DFT results

formula & space group & case & experimental value & theory & result \\
\hline
Ba3SnF2 & Cmcm & at 1 GPa & - & GW (G0W0@PBEsol) & computed direct band gap 1.437 eV; median optical transition energy 2.669 eV \\
U3As4 & I-43d & - & ordered moment = 1.71 μB (Th3P4 type, for U) & MS0 & near-Fermi-level density of states (DOS, window half-width ≈ 0.4 eV) 1.685 states/eV per atom; spin polarization around the Fermi energy 89.63 %; maximum local spin moment 1.948 μB \\